Calculated properties

GaBP2 (space group P-4m2) was studied in mBJ, where its hole effective mass m_h* harmonically averaged over directions equals 0.305 m_0.
Within DFT-PBEsol, MgZnO2 (space group I-42d) is found to have a hole effective mass m_h* harmonically averaged over directions of 0.974 m_0.
Within DFT (r2SCAN), zinc-blende AlAs (space group F-43m) (+0.8% biaxial strain in the (111) plane) is found to have a hole effective mass m_h* harmonically averaged over directions of 0.264 m_0, a strain energy of 1.557 meV atom⁻¹ and an average in-plane stress (tensile positive) of 1.355 GPa.
Within DFT (LDA), InGa2AlAs4 (space group P-4m2) (on the lattice of InGa2AlP4) is found to have a hole effective mass m_h* harmonically averaged over directions of 0.152 m_0.